| Crystal | Symmetry | Case | Functional | Largest Ag–ligand distance in the first coordination shell [Å] | Perpendicular strain ε$_⊥$ along the (001) normal [%] |
|---|---|---|---|---|---|
| CsNpAgS$_3$ | Cmcm, no. 63 | +1.2% biaxial strain in the (001) plane | PBEsol | 2.522 | -0.273 |